{"formula": "Cs2CdCl2Br2", "sg": "I4/mmm", "xc": "r2SCAN", "atomic volume [Å^3/atom]": 36}
{"formula": "BaSrPCl", "sg": "R3m", "xc": "r2SCAN", "remark": "doubtful", "directionally averaged hole effective mass (harmonic mean) [m_e]": 1.046}
{"formula": "CaCuRuGe₂", "sg": "I4̄m2", "xc": "r2SCAN+rVV10", "formation energy from the elements [eV atom⁻¹]": -0.4}
{"formula": "Lu2Ru3Pt", "sg": "R-3m", "xc": "SevenNet-0 (machine-learned potential)", "wavenumber of the lowest-lying optical phonon at the Brillouin zone centre (negative if imaginary) [cm-1]": 57.18}